Simulation summary

* AgAl₂Sc₄Zn [#166]: r2SCAN meta-GGA D(E_F) 0.66 per eV per atom
* AgCa₂Pt₄Sb₃ [#115]: r2SCAN meta-GGA D(E_F) 0.38 per eV per atom